At the DFT (r2SCAN) level, Fe at the Cu position (next to 12 Cu) in intermetallic CoCu4Al2 (R-3m, rhombohedral) (6.25% Fe-doped) shows a D(E) averaged from about 0.4 eV below to about 0.4 eV above EF of 0.423 states/eV per atom, a spin polarization near the Fermi level of -33.89 %, a net spin magnetisation per cell of 8.486 Bohr magnetons and a maximum site-projected spin moment of 3.032 Bohr magnetons.
At the r2SCAN+SOC level, a neutral Ca-site vacancy in calcium lanthanum palladium arsenide (CaLaPd2As2) (P-3m1, trigonal) (supercell of 24 atoms) shows a D(E) averaged from about 0.4 eV below to about 0.4 eV above EF of 0.474 states/eV per atom.
At the DFT (r2SCAN) level, intermetallic BaPt3Cu2 (P6/mmm, hexagonal) shows a D(E) averaged from about 0.4 eV below to about 0.4 eV above EF of 0.479 states/eV per atom.
According to TM, Pb at the Al position in Ta2AlC MAX phase (1/8 substitution) has a D(E) averaged from about 0.4 eV below to about 0.4 eV above EF of 0.342 states/eV per atom.
At the PET-MAD-S 1.6 (machine-learned potential) level, Te substituting for Sb in Y4As3Sb (Cmmm) (1 in 4) shows a substitutional energy of -0.90 eV.
According to SG4, CeCo2B2C (I4/mmm, tetragonal) has a volume per atom of 10.6 Å³ per atom.
At the hybrid DFT (HSE06) level, FeIr2Rh (Pmm2) (remark: not the ground state) shows a D(E) averaged from about 0.2 eV below to about 0.2 eV above EF of 0.574 states/eV per atom, a spin polarization near the Fermi level of 8.74 % and a maximum site-projected spin moment of 3.528 Bohr magnetons.
At the PET-OMat-S (machine-learned potential) level, HfZrTi2Ge2 (Fmm2) shows a volume per atom of 17.9 Å³ per atom.
At the hybrid DFT (HSE06) level, Cd at the Ga position (site 2 of 2) in indium gallium telluride (InGa4Te7) (Pmn2_1, orthorhombic) (1/8 substitution) (remark: doubtful: the run may have ended in a false, metastable or unconverged electronic or spin state) shows a substitutional energy of -0.13 eV.
At the HSE12s level, a neutral Ca-on-Al antisite (site 3 of 3) in Ca2PtPd3Al4 (P-4m2) (40-atom cell) shows a D(E) averaged from about 0.4 eV below to about 0.4 eV above EF of 0.372 states/eV per atom.
At the PET-MAD-S 1.6 (machine-learned potential) level, Cd at the Ag position in francium silver antimonide (Fr3Ag3Sb2) (R-3m, rhombohedral) (1/12 substitution) shows a substitutional energy of 0.11 eV.
According to HISS, a (100)-oriented surface of niobium manganese silicide (Nb2MnSi2) (P4/mbm, tetragonal) (6.3 Å slab) (remark: not the ground state) has a work function Φ of 4.15 eV.
At the SevenNet-0 (machine-learned potential) level, the (100) surface of LaCuIrGe2 (I-4m2) (8.3 Å film) shows an E_surf of 0.78 J m⁻².
According to optB88-vdW, a neutral Ba-site vacancy in BaAg2SiSe2Te2 (C2, monoclinic) (supercell of 32 atoms) has a theoretical largest energy gap near the Fermi level of 0.665 eV and a theoretical occupied-unoccupied gap of 0.000 eV.
According to SOGGA11, Ni3Si (P63/mmc) has a D(E) averaged from about 0.4 eV below to about 0.4 eV above EF of 0.824 states/eV per atom.
According to DFT (LDA), a neutral Ge-site vacancy (next to 3 C) in Ge3Si5C6 (Cm, monoclinic) (supercell of 42 atoms) has a D(E) averaged from about 0.4 eV below to about 0.4 eV above EF of 0.172 states/eV per atom.
At the DFT-PBEsol level, a (100)-oriented surface of tungsten vanadium oxide (WV2O6) (P4_2/mnm, tetragonal) (4.6 Å slab) shows a work function Φ of 4.96 eV.
At the DFT-PBEsol level, neutral Zn in an interstitial position in ceria (CeO2) (Fm-3m, cubic) (24-atom simulation cell, O-rich chemical potentials) shows an E_form of 2.95 eV.
According to PET-OMat-S+D3(BJ) (machine-learned potential), a sheet of WMo2Se4Te2 (Cm) (1 layer) has a cleavage energy of 0.57 J m⁻².
At the PBEsol+DMFT level, a (0001) film of MnPt2Ni9 (about 12 Å thick ({111} on the underlying cubic axes), with Fe for the outermost Ni) shows a highest long-lived on-site d-electron moment in the paramagnetic (PM) phase of 3.622 Bohr magnetons and an instantaneous d-shell moment (maximum over sites) of 3.763 Bohr magnetons.
At the DFT-PBEsol level, the (001) rutile HfO2 surface (6.4 Å slab) shows an ionisation energy of 6.49 eV.
According to rVV10, PuNiC2 (Amm2) has a magnetic moment per atom of 1.37 μ_B/atom.
According to DFT-PBEsol, zirconium titanium molybdenum germanide (ZrTi3Mo4Ge4) (Pm, monoclinic) has a formation energy from the elements of -0.55 eV/atom.
At the PBEsol+D3 level, the (11-20) Ca2LuSbO6 surface (R-3, rhombohedral) (8.6 Å slab) shows a conduction band minimum below the vacuum level of 3.34 eV.
According to HISS, Bi at the Ge position (site 2 of 2) in SnGe3O8 (C2, monoclinic) (1/6 substitution) has a theoretical occupied-unoccupied gap of 2.282 eV, a net spin magnetisation per cell of 1 Bohr magnetons and a maximum site-projected spin moment of 0.298 Bohr magnetons.
At the HISS level, a (11-20)-oriented surface of strontium platinum oxide (SrPtO3) (R-3, rhombohedral) (11.1 Å slab) (remark: doubtful: it includes the strain energy of another functional's geometry) shows an E_surf of 1.29 J m⁻².
At the HISS level, Sr3SSe2 (P-3m1, trigonal) shows an electron effective mass of 0.39 m_e.
At the vdW-DF2 level, the (11-20) intermetallic MgScAu2 surface (P6_3/mmc, hexagonal) (11.3 Å slab) shows a D(E) averaged from about 0.2 eV below to about 0.2 eV above EF of 0.807 states/eV per atom.
At the DFT-PBEsol level, PdPt3Ni4Ge2Ti2 (I4mm, tetragonal) shows a formation energy from the elements of -0.43 eV/atom.
According to hybrid DFT (HSE06), a neutral Ba-site vacancy (14-fold site) in Ba9Ge4O (C2/m, monoclinic) (28-atom cell, chemical potentials of the pure elements) (remark: doubtful: it includes the strain energy of another functional's geometry) has an E_form of 2.31 eV.
According to DFT (r2SCAN), a (010)-oriented surface of strontium calcium phosphide (Sr2CaP4) (Fdd2, orthorhombic) (4.3 Å slab) has an E_surf of 0.59 J m⁻².
At the hybrid DFT (HSE06) level, Mg at the Be position in chalcopyrite BeSiP2 (1/16 substitution) shows a theoretical largest energy gap near the Fermi level of 1.850 eV and a theoretical occupied-unoccupied gap of 1.850 eV.